Within WC, monoclinic Sn₂ZnO₃ in C2/m is found to have a hole mass (harmonic mean over directions) of 0.802 m_e.

trigonal CdMgSSe in P3m1 (uniaxial [11̄00] strain of +1.5%) was studied in PBE, where its hole mass (harmonic mean over directions) equals 0.408 m_e, its energy relative to the unstrained cell equals 0.799 meV/atom and its uniaxial stress, positive in tension equals 0.715 GPa.

Within MACE-MPA-0 (machine-learned potential), trigonal titania in P3₁21 (uniaxial [0001] strain of +1.5%) is found to have an energy relative to the unstrained cell of 0.608 meV/atom and a uniaxial stress, positive in tension of 0.663 GPa.

Within PBE, a 2D slab of indium(II) sulfide is found to have an ionization potential of 5.74 eV.

Within PBEsol, monoclinic HfZr₂SiO₈ in Cm (lattice parameters set to HfZr₂TiO₈ values) is found to have a mean electron effective mass of 0.95 electron masses.

Within PBEsol, cubic ZrScAuGa in F4̄3m is found to have a formation energy of -0.57 eV per atom.

Within r2SCAN, trigonal TiSiC₂ in P3m1 is found to have a mean electronic relative permittivity of 11.26 and a long-wavelength refractive index (mean over directions) of 3.355.

Measurements on ScN (Fm-3m) find a band gap of 0.9 eV. layered hexagonal scandium mononitride was studied in HSE06, where its computed band gap equals 1.48 eV.

Within LDA, hexagonal CdIn₂SnO₆ in P6̄m2 is found to have a formation energy of -1.62 eV per atom.

hexagonal InH₂Cl in P6/mmm was studied in LDA, where its density of states within about 0.2 eV of the Fermi level equals 0.155 states/eV per atom and its mean Fermi velocity equals 9.945 10⁵ m/s.

Within WC, cubic molybdenum in Fm3̄m is found to have a density of states within about 0.2 eV of the Fermi level of 1.250 states/eV per atom and a mean Fermi velocity of 5.510 10⁵ m/s.

Within PBE, monoclinic Ge₂Sb₂STe₄ in Cm is found to have a computed band gap of 0.00 eV.

FeNiB in Fmmm was studied in PBE, where its formation energy equals -0.25 eV per atom.

Within SevenNet-l3i5 (machine-learned potential), trigonal Cs₄RhPtF₁₂ in P3̄m1 is found to have a volume of 20.1 Å³ per atom.

Within PBE, orthorhombic aluminium tantalate in Pbcn (uniaxial [010] strain of -2%) (remark: doubtful) is found to have a mean electron effective mass of 1.11 electron masses.

Within PBE, PdNiGeSi in P4mm (+1.6% biaxial strain in the (100) plane) is found to have a density of states within about 0.2 eV of the Fermi level of 0.302 states/eV per atom, an energy relative to the unstrained cell of 1.643 meV/atom and a mean in-plane stress, positive in tension of 1.131 GPa.